Computed values

Compound & Symmetry & Functional & Result \\
\hline
V4HgCl8 & C2/m & r²SCAN+U & atomic volume 23.0 Å³ per atom \\
SrPtGaAl2 & I4mm & r2SCAN & plasma frequency 5.31 eV; Fermi velocity vF (rms) 7.70 ×10⁵ m/s; bulk resistivity × electron mean free path 14.1 ×10⁻¹⁶ Ω m²; minimum plasma frequency 5.29 eV; ħω_p (max) 5.32 eV; electrical resistivity times electron mean free path (ρ·λ) for transport along the best axis 13.4 ×10⁻¹⁶ Ω m² \\
C9H16CuN2O7 & P-1 & r²SCAN+rVV10 & effective hole mass mh parallel to [10−1] 7.1 m0 \\
LaHfTaIr2 & I-4m2 & r2SCAN & G 48.6 GPa; elastic modulus (E) 132 GPa; Poisson ratio (ν) 0.36; mass density 13.5 g/cc; bulk modulus of elasticity 151 GPa; elastic anisotropy (universal index) 0.43 \\
Rh3Sr3P & C2/m & r2SCAN & average interband ε₂ between 800 and 2500 nm 20 \\
ZnTiSbP3O12 & R3c & r2SCAN & n-type DOS effective mass 39 m0; effective density of states in the conduction band at 300 K 6.2e+21 cm⁻³; energy of the next conduction band above the lowest one 0.00 eV; hole mass 3.5 m0; hole DOS effective mass 3.8 m0; Nv at 300 K 1.9e+20 cm⁻³ \\
Zn2K2O3 & P21/c & r2SCAN & atomic volume 14.8 Å³ per atom \\
In9Ir4Y11 & Cmmm & r2SCAN & minimum Y–Ir interatomic distance 2.77 Å; minimum Ir–In interatomic distance 2.98 Å; minimum Y–In interatomic distance 3.17 Å \\
Al3GaRh2Sc2 & Cm & r2SCAN & hyperbolic bandwidth 0.00 eV; average interband ε₂ between 800 and 2500 nm 34 \\
Pu2KI6 & P-31m & r²SCAN+U & energy above the convex hull 0.0 meV/atom; mass density 4.90 g/cc \\
SnMn2ZnO6 & R3 & r²SCAN+U & rate of change of the band gap with pressure -18.4 meV/GPa; calculated ∂Eg/∂(ln V) 3.13 eV; calculated direct-gap volume deformation potential aV 3.28 eV; d(log moment)/d(log volume) 0.18; bulk modulus of elasticity 170 GPa \\
HgMg3 & P63/mmc & r2SCAN & ρλ along the worst axis 27.6 ×10⁻¹⁶ Ω m² \\